Compound & Symmetry & Functional & Result & observed \\
\hline
AsGa6P3Sb2 & Pm, monoclinic & DFT-r2SCAN & crystal density 4.927 g/cm^3; nearest-neighbor distance averaged over all atoms 2.420 Å; a-axis length 7.005 Å; lattice constant b 4.039 Å; unit cell dimension c 9.884 Å; interaxial angle β in the conventional cell 90.04 ° & - \\
CoRu & P4/mmm, tetragonal & DFT-PBE & crystal density 10.89 g/cm^3; nearest-neighbor distance averaged over all atoms 2.577 Å; mean separation ⟨d⟩ between cobalt and its 12 closest neighbors 2.584 Å; mean separation ⟨d⟩ between ruthenium and its 12 closest neighbors 2.584 Å & - \\
CaCd4Sb4Sr & C2/m, monoclinic & DFT-r2SCAN & crystal density 5.911 g/cm^3; nearest-neighbor distance averaged over all atoms 2.965 Å; a-axis length 17.54 Å; lattice constant b 4.720 Å; unit cell dimension c 8.163 Å; interaxial angle β in the conventional cell 117.7 ° & - \\
Hg4S3SeTe4Zn4 & Pm, monoclinic & DFT-PBE & crystal density 6.360 g/cm^3; nearest-neighbor distance averaged over all atoms 2.580 Å; a-axis length 7.425 Å; lattice constant b 4.296 Å; unit cell dimension c 14.54 Å; interaxial angle β in the conventional cell 99.86 ° & - \\
GeNi3Pt5Si7 & Pm, monoclinic & DFT-PBE & crystal density 10.21 g/cm^3; nearest-neighbor distance averaged over all atoms 2.381 Å; a-axis length 5.482 Å; lattice constant b 3.553 Å; unit cell dimension c 11.86 Å; interaxial angle β in the conventional cell 90.02 ° & - \\
Al3As4Ga2InP2 & P1, triclinic & DFT-PBEsol & crystal density 4.234 g/cm^3; nearest-neighbor distance averaged over all atoms 2.418 Å; a-axis length 8.013 Å; lattice constant b 8.014 Å; unit cell dimension c 10.61 Å; mean separation ⟨d⟩ between arsenic and its 4 closest neighbors 2.475 Å & - \\
P2Pd & C2/c, monoclinic & DFT (LDA) & crystal density 5.805 g/cm^3; nearest-neighbor distance averaged over all atoms 2.239 Å; a-axis length 6.723 Å; lattice constant b 5.814 Å; unit cell dimension c 5.818 Å; interaxial angle β in the conventional cell 122.1 ° & density = 5.631 g/cm³ (NiP2 type, calculated from the unit cell) \\
Tl3InS4 & I422 & DFT-r2SCAN & crystal density 6.717 g/cm^3; nearest-neighbor distance averaged over all atoms 2.774 Å; a-axis length 7.851 Å; unit cell dimension c 6.869 Å; mean separation ⟨d⟩ between thallium and its 4 closest neighbors 2.841 Å; mean separation ⟨d⟩ between indium and its 4 closest neighbors 3.375 Å & - \\